When the carbon-yttrium pair (CO–YHf) in monoclinic HfO2 (charge +2, spin 1/2, on the O site with 3 Hf at a mean 2.08 Å, about C1 symmetry, nucleus: Hf with 6 O at 2.06 to 2.22 Å and 1 C at 2.30 Å, 2.3 Å from the atom with the most spin) is calculated with HSE06 (remark: the isotropic part lacks core polarization), the smallest-magnitude principal value of the ¹⁷⁷Hf hyperfine tensor is 25.2 MHz, the hafnium-177 hyperfine interaction tensor eigenvalue with the middle absolute value is 30.6 MHz and the hafnium-177 hyperfine interaction tensor eigenvalue farthest from zero is 62.9 MHz.